Computed values

At the HSE06 level, Sn on Hf's site next to Y on Hf's site in monoclinic HfO2 (P21/c) (charge +1, spin 1, about C1 symmetry, nucleus: O with 3 Hf at 2.03 to 2.16 Å, 2.76 Å from the atom with the most spin) shows a PAW-sphere p spin population of the atom of 0.050 electrons.